Relaxed structures from a DFT study of Si on In's site in InAl3As4 (P-43m)

They can include metastable forms and reference structures, such as a clean host or a free molecule. Learned potentials proposed many of the starting structures, and made any amorphous part.

A periodic cell (Al18As24In5Si, charge +1), relaxed in r2SCAN:
48
Lattice="-5.7807 -5.7807 5.7807 -5.7807 5.7807 5.7807 -5.7807 0 -11.5614" pbc="T T T"
As -7.322 1.532 -7.263
Al -8.701 -2.926 -5.831
In -5.814 -0.006 -5.755
Al -8.71 2.924 -5.749
As -10.185 -4.398 -4.41
As -7.331 -1.557 -4.288
As -10.062 1.486 -4.281
Al -11.605 -2.929 -2.923
Al -8.679 -0.028 -2.893
Al -2.876 -0.038 -2.867
Al -11.532 2.926 -2.936
Al -5.787 2.866 -2.887
As -7.32 -4.301 -1.552
As -13.054 1.533 -1.56
As -10.06 -1.568 -1.547
As -4.316 -1.501 -1.509
As -7.3 1.48 -1.503
As -10.076 4.285 -1.497
In -11.552 -0.011 -0.056
Al -8.681 -2.932 -0.008
In -5.807 -0.01 0.042
Si -0.014 0.002 -0.006
Al -8.68 2.881 -0.01
As -1.407 -1.383 1.377
As -10.045 -4.3 1.533
As -7.302 -1.568 1.531
As -13.049 -1.505 1.489
As -10.063 1.485 1.485
As -4.307 1.534 1.544
As -7.287 4.287 1.481
Al -14.487 -0.042 2.848
Al -5.754 -2.929 2.902
Al -8.687 -0.027 2.876
Al -2.877 0.042 2.871
Al -11.577 2.866 2.871
Al -5.831 2.929 2.92
As -4.261 -1.5 4.239
As -10.032 -1.556 4.272
As -7.3 1.484 4.261
As -7.174 -4.395 4.394
In -11.55 -0.005 5.736
Al -8.656 2.923 5.725
Al -8.663 -2.926 5.814
In -5.789 -0.009 5.771
As -10.038 1.529 7.244
As -7.318 -1.501 7.301
Al -8.702 0.038 8.672
As -10.181 -1.375 10.168

A periodic cell (Al18As24In5Si, charge -1), relaxed in r2SCAN with forces of up to 0.12 eV/Å left:
48
Lattice="-5.7807 -5.7807 5.7807 -5.7807 5.7807 5.7807 -5.7807 0 -11.5614" pbc="T T T"
As -7.209 -1.406 -10.094
Al -8.642 0.06 -8.666
As -10 -1.499 -7.294
As -7.284 1.568 -7.258
In -5.796 0.01 -5.771
Al -8.73 -2.943 -5.704
Al -8.678 2.935 -5.733
As -10.214 -4.411 -4.426
As -7.297 -1.507 -4.271
As -10.059 1.499 -4.274
As -13.07 -1.494 -4.218
Al -11.483 -2.94 -2.938
Al -5.793 -2.89 -2.893
Al -8.658 0.004 -2.878
Al -14.464 0.055 -2.867
Al -11.526 2.934 -2.899
Al -2.833 -0.024 -2.833
As -7.291 -4.27 -1.51
As -10.035 -1.511 -1.505
As -4.305 -1.499 -1.507
As -7.278 1.509 -1.489
As -13.059 1.564 -1.51
As -10.04 4.314 -1.505
As -15.883 -1.409 -1.418
Al -8.669 -2.902 0.016
In -11.565 0.002 -0.033
In -5.781 -0.008 0.029
Al -8.676 2.905 -0.006
As -10.042 -4.294 1.528
As -13.057 -1.468 1.532
As -7.272 -1.54 1.538
As -10.053 1.497 1.501
As -4.303 1.526 1.541
As -7.278 4.286 1.475
Al -14.516 0.094 2.828
Al -11.547 -2.889 2.891
Al -5.72 -2.912 2.915
Al -8.666 -0.022 2.895
Al -5.814 2.955 2.953
As -10.023 -1.539 4.295
As -7.283 1.47 4.277
As -7.195 -4.32 4.366
Si -6.567 4.997 5.005
Al -8.607 2.96 5.743
Al -8.643 -2.908 5.843
In -11.55 -0.002 5.758
In -5.783 -0.035 5.775
As -10.032 1.523 7.244

A periodic cell (Al36As48In11Si, charge +1), relaxed in r2SCAN:
96
Lattice="5.7807 11.5614 5.7807 5.7807 5.7807 -11.5614 -5.7807 11.5614 -5.7807" pbc="T T T"
Al 0.041 14.474 -14.472
As 1.503 15.842 -13.053
Si 5.777 5.786 -11.562
In -0.003 11.581 -11.556
Al 2.894 14.456 -11.552
In -0.001 17.359 -11.553
Al 2.885 20.227 -11.565
Al 2.905 8.66 -11.521
As 4.277 10.076 -10.059
As -1.503 15.844 -10.058
As 4.274 15.85 -10.054
As 4.282 21.61 -10.064
As 1.507 13.08 -10.046
As 1.51 18.855 -10.046
As 7.31 18.852 -10.03
As 7.296 24.613 -10.044
Al 2.905 5.823 -8.691
Al -0.017 8.691 -8.656
Al 5.745 8.655 -8.694
Al 8.656 11.543 -8.684
Al -2.912 11.603 -8.656
Al 2.885 11.566 -8.664
Al 0.005 14.471 -8.667
Al 5.775 14.458 -8.675
Al 2.887 17.345 -8.66
Al 5.784 20.232 -8.661
Al 2.903 23.124 -8.684
As 4.266 7.301 -7.283
As 7.277 10.026 -7.313
As 1.503 10.063 -7.284
As -1.504 13.08 -7.294
As 4.266 13.084 -7.293
As 7.273 15.848 -7.284
As 1.498 15.855 -7.265
As 4.257 18.87 -7.281
As 1.508 21.636 -7.29
As 7.3 21.6 -7.266
As 4.283 24.66 -7.325
As 10.166 18.748 -7.175
Al 2.904 2.91 -5.796
In 0.005 5.8 -5.782
Al 2.893 8.691 -5.773
In 0.009 11.578 -5.781
In 5.798 11.58 -5.806
Al -2.911 14.439 -5.815
Al 2.89 14.463 -5.774
Al 8.692 14.477 -5.82
In -0.024 17.36 -5.763
In 5.766 17.361 -5.782
Al 2.87 20.245 -5.769
Al -2.912 8.692 -5.738
As -4.389 12.956 -4.391
As 10.17 15.958 -4.389
As 1.515 7.298 -4.272
As -1.493 10.063 -4.278
As 4.297 10.076 -4.284
As 1.515 13.074 -4.27
As 7.325 13.096 -4.288
As -1.531 15.81 -4.283
As 4.271 15.856 -4.272
As 7.268 18.866 -4.265
As 4.244 21.638 -4.258
As 1.49 18.877 -4.235
Al 0.038 2.879 -2.874
Al -2.877 5.764 -2.876
Al 2.897 5.785 -2.894
Al 0.008 8.675 -2.886
Al 5.786 8.682 -2.889
Al -2.907 11.525 -2.907
Al 2.901 11.564 -2.893
Al -0.004 14.446 -2.894
Al 5.791 14.465 -2.908
Al 2.876 17.344 -2.876
Al -0.038 20.26 -2.866
As 1.502 4.294 -1.504
As -1.514 7.303 -1.513
As 4.268 7.303 -1.513
As 1.507 10.068 -1.507
As -1.534 13.067 -1.533
As 4.28 13.088 -1.522
As 1.497 15.829 -1.498
As 7.305 15.858 -1.536
As -1.521 18.838 -1.521
As 4.236 18.879 -1.496
As 1.392 21.741 -1.387
In -0.002 5.808 -0.001
Al 2.886 8.677 -0.004
In 0 11.571 0
In 5.78 11.581 -0.013
Al 2.899 14.45 0.005
In -0.003 17.345 -0.003
As 1.51 7.299 1.512
As 4.278 10.066 1.493
As 7.296 13.086 1.489
As 4.294 15.819 1.519
Al 2.907 11.53 2.907

A periodic cell (Al36As48In11Si, charge -1), relaxed in r2SCAN:
96
Lattice="5.7807 11.5614 5.7807 5.7807 5.7807 -11.5614 -5.7807 11.5614 -5.7807" pbc="T T T"
As 1.323 18.679 -16.016
Al 0.038 14.494 -14.468
Al 2.81 17.443 -14.529
Al 2.901 11.551 -14.438
Al 2.891 23.092 -14.449
As 4.271 13.081 -13.068
As 1.53 15.869 -13.077
As 4.256 18.863 -13.084
In -0.003 11.574 -11.562
In 5.778 11.562 -11.562
Al 2.885 14.47 -11.565
In -0.001 17.358 -11.581
Al 2.901 20.244 -11.559
Al 2.931 8.658 -11.515
As -1.494 15.849 -10.061
As 4.278 15.849 -10.063
As 1.511 18.855 -10.053
As 4.303 10.055 -10.028
As 1.511 13.077 -10.048
As 7.291 13.069 -10.049
As 4.289 21.624 -10.044
As 7.293 24.619 -10.047
Al 2.923 5.824 -8.679
Al 5.875 8.598 -8.744
Al -0.011 8.689 -8.656
Al 2.896 11.553 -8.667
Al 5.765 14.45 -8.673
Al -0.001 14.461 -8.658
Al 2.895 17.348 -8.666
Al 5.803 20.228 -8.669
Al 2.893 23.139 -8.682
Al -2.903 11.604 -8.635
Al 8.721 17.306 -8.619
As 4.289 7.33 -7.299
As 7.281 10.04 -7.29
As 1.499 10.067 -7.273
As -1.521 13.11 -7.27
As 4.261 13.075 -7.282
As 7.248 15.838 -7.288
As 1.506 15.852 -7.277
As 4.268 18.874 -7.283
As 1.517 21.633 -7.285
As 7.31 21.599 -7.261
As 4.286 24.661 -7.316
As 10.137 18.8 -7.203
Si 10.767 16.548 -6.57
Al 2.902 2.908 -5.788
In -0.003 5.794 -5.781
Al 2.901 8.681 -5.778
In -0.022 11.576 -5.781
In 5.799 11.572 -5.788
Al 2.889 14.464 -5.769
Al 8.723 14.509 -5.818
In -0.009 17.351 -5.762
In 5.768 17.352 -5.784
Al 2.877 20.237 -5.759
Al -2.911 8.714 -5.741
Al -2.967 14.378 -5.684
As 1.511 7.297 -4.266
As -1.518 10.09 -4.25
As 4.283 10.074 -4.274
As 1.506 13.074 -4.268
As 7.311 13.091 -4.299
As -1.511 15.821 -4.279
As 4.277 15.852 -4.263
As 10.129 15.925 -4.326
As 1.482 18.87 -4.252
As 7.271 18.861 -4.265
As 4.251 21.645 -4.254
Al 2.892 5.773 -2.882
Al -0.008 8.69 -2.892
Al 5.789 8.684 -2.89
Al 2.894 11.568 -2.884
Al 0 14.464 -2.878
Al 5.801 14.456 -2.902
Al 2.878 17.357 -2.886
Al 0.044 2.878 -2.847
Al -0.035 20.285 -2.84
As 1.533 4.274 -1.476
As 4.277 7.294 -1.518
As 1.497 10.068 -1.501
As 4.277 13.094 -1.512
As 1.517 15.842 -1.49
As 7.305 15.863 -1.526
As -1.521 18.826 -1.521
As 4.242 18.88 -1.492
As 1.45 21.705 -1.431
Al 2.887 8.67 -0.012
In -0.006 11.595 -0.004
In 5.776 11.571 -0.011
Al 2.891 14.447 0.024
In -0.008 17.348 -0.007
As 4.274 10.058 1.47
As 1.53 13.046 1.531
As 7.294 13.08 1.493
As 4.3 15.818 1.532

A periodic cell (Al18As24In5Si, charge +1), relaxed in HSE06:
48
Lattice="-5.7807 -5.7807 5.7807 -5.7807 5.7807 5.7807 -5.7807 0 -11.5614" pbc="T T T"
As -7.319 1.526 -7.262
Al -8.701 -2.922 -5.833
In -5.81 -0.015 -5.761
Al -8.705 2.92 -5.747
As -10.184 -4.395 -4.403
As -7.332 -1.551 -4.291
As -10.064 1.488 -4.282
Al -11.609 -2.923 -2.915
Al -8.679 -0.023 -2.893
Al -2.887 -0.041 -2.874
Al -11.535 2.922 -2.933
Al -5.787 2.865 -2.886
As -13.058 1.53 -1.555
As -7.309 -4.3 -1.544
As -10.061 -1.561 -1.544
As -4.31 -1.509 -1.508
As -7.3 1.482 -1.498
As -10.074 4.283 -1.504
In -11.557 -0.015 -0.055
Al -8.681 -2.93 -0.009
In -5.803 -0.015 0.035
Al -8.684 2.88 -0.007
As -1.397 -1.373 1.376
As -10.052 -4.3 1.525
As -7.299 -1.563 1.525
As -13.052 -1.505 1.492
As -10.065 1.479 1.486
As -4.304 1.531 1.536
As -7.29 4.284 1.484
Al -5.755 -2.925 2.901
Al -14.478 -0.039 2.855
Al -8.681 -0.026 2.876
Al -2.879 0.042 2.872
Al -11.578 2.867 2.866
Al -5.83 2.922 2.912
As -4.265 -1.499 4.242
As -10.031 -1.554 4.269
As -7.3 1.489 4.265
As -7.185 -4.397 4.388
In -11.55 -0.016 5.74
Al -8.654 2.921 5.734
Si -5.789 -5.776 5.768
Al -8.662 -2.917 5.816
In -5.791 -0.007 5.77
As -10.046 1.527 7.243
As -7.315 -1.496 7.303
Al -8.705 0.043 8.671
As -10.18 -1.383 10.164

A periodic cell (Al18As24In5Si, charge -1), relaxed in HSE06:
48
Lattice="-5.7807 -5.7807 5.7807 -5.7807 5.7807 5.7807 -5.7807 0 -11.5614" pbc="T T T"
As -7.199 -1.399 -10.097
Al -8.64 0.061 -8.667
As -9.992 -1.503 -7.286
As -7.279 1.577 -7.269
In -5.795 0.017 -5.777
Al -8.746 -2.956 -5.685
Al -8.676 2.935 -5.733
As -10.252 -4.445 -4.463
As -7.296 -1.507 -4.278
As -10.062 1.496 -4.278
As -13.061 -1.5 -4.212
Al -11.465 -2.954 -2.954
Al -5.794 -2.884 -2.887
Al -8.66 0.002 -2.88
Al -14.459 0.053 -2.861
Al -11.526 2.934 -2.899
Al -2.83 -0.012 -2.833
As -7.293 -4.279 -1.513
As -10.044 -1.511 -1.505
As -4.291 -1.497 -1.506
As -7.278 1.509 -1.492
As -13.066 1.573 -1.502
As -10.037 4.322 -1.513
As -15.884 -1.402 -1.408
Al -8.666 -2.899 0.012
In -11.569 0.008 -0.03
In -5.779 -0.01 0.026
Al -8.679 2.906 -0.007
As -10.042 -4.291 1.522
As -13.065 -1.458 1.536
As -7.269 -1.541 1.541
As -10.058 1.5 1.505
As -4.304 1.523 1.538
As -7.28 4.283 1.484
Al -14.534 0.112 2.81
Al -11.55 -2.887 2.886
Al -5.715 -2.913 2.921
Al -8.665 -0.02 2.898
Al -5.808 2.957 2.958
As -10.024 -1.54 4.297
As -7.281 1.478 4.281
As -7.183 -4.323 4.376
Si -6.568 4.993 5.003
Al -8.638 -2.911 5.846
In -11.548 -0.004 5.766
In -5.782 -0.04 5.775
Al -8.604 2.96 5.754
As -10.03 1.517 7.25

A periodic cell (Al18As24In5Si, charge +1), relaxed in DD-RSH-CAM:
48
Lattice="-5.7807 -5.7807 5.7807 -5.7807 5.7807 5.7807 -5.7807 0 -11.5614" pbc="T T T"
As -7.322 1.532 -7.263
Al -8.701 -2.926 -5.831
In -5.814 -0.006 -5.755
Al -8.71 2.924 -5.749
As -10.185 -4.398 -4.41
As -7.331 -1.557 -4.288
As -10.062 1.486 -4.281
Al -11.605 -2.929 -2.923
Al -8.679 -0.028 -2.893
Al -2.876 -0.038 -2.867
Al -11.532 2.926 -2.936
Al -5.787 2.866 -2.887
As -7.32 -4.301 -1.552
As -13.054 1.533 -1.56
As -10.06 -1.568 -1.547
As -4.316 -1.501 -1.509
As -7.3 1.48 -1.503
As -10.076 4.285 -1.497
In -11.552 -0.011 -0.056
Al -8.681 -2.932 -0.008
In -5.807 -0.01 0.042
Si -0.014 0.002 -0.006
Al -8.68 2.881 -0.01
As -1.407 -1.383 1.377
As -10.045 -4.3 1.533
As -7.302 -1.568 1.531
As -13.049 -1.505 1.489
As -10.063 1.485 1.485
As -4.307 1.534 1.544
As -7.287 4.287 1.481
Al -14.487 -0.042 2.848
Al -5.754 -2.929 2.902
Al -8.687 -0.027 2.876
Al -2.877 0.042 2.871
Al -11.577 2.866 2.871
Al -5.831 2.929 2.92
As -4.261 -1.5 4.239
As -10.032 -1.556 4.272
As -7.3 1.484 4.261
As -7.174 -4.395 4.394
In -11.55 -0.005 5.736
Al -8.656 2.923 5.725
Al -8.663 -2.926 5.814
In -5.789 -0.009 5.771
As -10.038 1.529 7.244
As -7.318 -1.501 7.301
Al -8.702 0.038 8.672
As -10.181 -1.375 10.168

A periodic cell (Al18As24In5Si, charge -1), relaxed in DD-RSH-CAM:
48
Lattice="-5.7807 -5.7807 5.7807 -5.7807 5.7807 5.7807 -5.7807 0 -11.5614" pbc="T T T"
As -7.196 -1.395 -10.097
Al -8.637 0.061 -8.667
As -9.988 -1.504 -7.288
As -7.28 1.581 -7.27
In -5.797 0.016 -5.778
Al -8.75 -2.959 -5.685
Al -8.677 2.937 -5.732
As -10.262 -4.454 -4.473
As -7.3 -1.512 -4.276
As -10.061 1.497 -4.277
As -13.064 -1.501 -4.209
Al -11.465 -2.957 -2.958
Al -5.793 -2.884 -2.886
Al -8.66 0.002 -2.88
Al -14.46 0.054 -2.859
Al -11.525 2.936 -2.9
Al -2.828 -0.009 -2.832
As -7.297 -4.278 -1.517
As -10.043 -1.515 -1.51
As -4.286 -1.498 -1.508
As -7.279 1.51 -1.492
As -13.068 1.577 -1.504
As -10.034 4.321 -1.514
As -15.885 -1.399 -1.405
Al -8.666 -2.9 0.012
In -11.57 0.007 -0.033
In -5.779 -0.012 0.027
Al -8.679 2.906 -0.006
As -10.041 -4.29 1.523
As -13.066 -1.458 1.538
As -7.271 -1.543 1.544
As -10.057 1.5 1.506
As -4.302 1.523 1.539
As -7.281 4.282 1.489
Al -14.538 0.113 2.807
Al -11.55 -2.887 2.886
Al -5.714 -2.913 2.922
Al -8.665 -0.018 2.899
Al -5.803 2.957 2.957
As -10.02 -1.543 4.296
As -7.282 1.483 4.28
As -7.179 -4.323 4.38
Si -6.567 4.994 5.003
Al -8.636 -2.911 5.847
In -11.549 -0.005 5.765
In -5.783 -0.04 5.773
Al -8.604 2.961 5.758
As -10.029 1.517 7.251

A periodic cell (Al18As24In5Si, charge -1), relaxed in r2SCAN with forces of up to 0.12 eV/Å left:
48
Lattice="-5.7807 -5.7807 5.7807 -5.7807 5.7807 5.7807 -5.7807 0 -11.5614" pbc="T T T"
As -7.196 -1.395 -10.097
Al -8.637 0.061 -8.667
As -9.988 -1.504 -7.288
As -7.28 1.581 -7.27
In -5.797 0.016 -5.778
Al -8.75 -2.959 -5.685
Al -8.677 2.937 -5.732
As -10.262 -4.454 -4.473
As -7.3 -1.512 -4.276
As -10.061 1.497 -4.277
As -13.064 -1.501 -4.209
Al -11.465 -2.957 -2.958
Al -5.793 -2.884 -2.886
Al -8.66 0.002 -2.88
Al -14.46 0.054 -2.859
Al -11.525 2.936 -2.9
Al -2.828 -0.009 -2.832
As -7.297 -4.278 -1.517
As -10.043 -1.515 -1.51
As -4.286 -1.498 -1.508
As -7.279 1.51 -1.492
As -13.068 1.577 -1.504
As -10.034 4.321 -1.514
As -15.885 -1.399 -1.405
Al -8.666 -2.9 0.012
In -11.57 0.007 -0.033
In -5.779 -0.012 0.027
Al -8.679 2.906 -0.006
As -10.041 -4.29 1.523
As -13.066 -1.458 1.538
As -7.271 -1.543 1.544
As -10.057 1.5 1.506
As -4.302 1.523 1.539
As -7.281 4.282 1.489
Al -14.538 0.113 2.807
Al -11.55 -2.887 2.886
Al -5.714 -2.913 2.922
Al -8.665 -0.018 2.899
Al -5.803 2.957 2.957
As -10.02 -1.543 4.296
As -7.282 1.483 4.28
As -7.179 -4.323 4.38
Si -6.567 4.994 5.003
Al -8.636 -2.911 5.847
In -11.549 -0.005 5.765
In -5.783 -0.04 5.773
Al -8.604 2.961 5.758
As -10.029 1.517 7.251
